First-principles data

crystal, case, method, remark, result
N₂H₄* dissociation to 2 NH₂* on the Ru(0001) surface covered with 9.8 NH per nm², lateral cell area: 1.02 nm², harmonic transition-state theory on optB88-vdW//rev-vdW-DF2, "the same calculation in rev-vdW-DF2 missed its lab check on clean surfaces' barriers; the layer rearranges into a higher form than its reference, and a lower one may exist; the barrier may be too high, as the path starts above the reactants' lowest state", log10(k_f/s⁻¹) at 200 °C 7.6; log10(k_f/s⁻¹) at 300 °C 8.4; log10(k_f/s⁻¹) at 400 °C 9.0; log10 of the backward rate constant in site⁻¹ s⁻¹ at 300 °C and unit coverages -0.4
MoCl₅* + Si* -> MoCl₄* + SiCl* on Mo (321), -, harmonic transition-state theory on rev-vdW-DF2, "this method missed its lab check on barriers; the barrier may be far too high, as the path may not begin at the reactant's lowest pose; only an estimate, as no saddle converged", "log10 of the forward rate coefficient in s⁻¹ per surface site at 200 °C, for unit coverages of the reactants -8.8; log10 of the forward rate coefficient in s⁻¹ per surface site at 300 °C, for unit coverages of the reactants -4.9; log10 of the forward rate coefficient in s⁻¹ per surface site at 400 °C, for unit coverages of the reactants -2.2; log10 of the backward rate constant in site⁻¹ s⁻¹ at 300 °C and unit coverages -4.1"